Relaxed structures from a DFT study of the gas-phase protolysis GaF2I + HI → GaFI2 + HF

They can include metastable forms and fragments. Learned potentials proposed many of the starting structures.

The products' complex (2 F, 1 Ga, 1 H and 2 I atoms, singlet), relaxed in ωB97X-D3(BJ):
6
pbc="F F F"
Ga -0.253 0.587 -0.305
F 1.169 -0.985 0.391
F 0.314 0.541 -1.958
I 0.323 2.493 1.097
I -2.126 -0.939 0.215
H 0.574 -1.697 0.561

The reactants' complex (2 F, 1 Ga, 1 H and 2 I atoms, singlet), relaxed in ωB97X-D3(BJ):
6
pbc="F F F"
Ga 0.55 0.061 -0.597
F -0.953 0.705 -1.251
F 1.698 1.287 -0.091
I 1.369 -2.133 -1.284
I -0.673 -0.321 1.9
H -1.991 0.402 1.323
